Computed values

Crystal & Symmetry & System & Method & Remark & Energy of substitution [eV] \\
\hline
Ba1 Cu3 O4 & Cmmm, No. 65 & Ge-on-Cu substitution (GeCu) (site 2 of 2), site fraction 1/12 & PBEsol & doubtful & -1.07 \\
Sc7 Y1 & Fm$\bar{3}$m, No. 225 & Zr-on-Y substitution (ZrY), site fraction 1/4 & MACE-MPA-0 (machine-learned potential) & - & -0.27 \\
Ti2MoSb & P4/mmm & Ag substituting for Ti, 1 in 16 & OFR2 & - & 1.91 \\
C3 Hf8 N4 & C2/m, No. 12 & Zr-on-Hf substitution (ZrHf) (next to 1 C and 4 N), site fraction 1/16 & PET-MAD-S 1.6 (machine-learned potential) & - & -0.17 \\